Calculated properties

Within HSE06 fit to orders, FeMnO₃ [P1̄, triclinic] (transition: Curie) is found to have a mean-field Curie temperature from HSE06 energy mapping of 582 K, a Weiss temperature θ from exchange constants fitted to HSE06 spin-configuration energies of -612 K, a spin-wave bandwidth (HSE06, total-energy mapping) of 79 meV and a spin-wave stiffness constant from a fit to HSE06 energies of magnetic configurations of 1100 meV Å².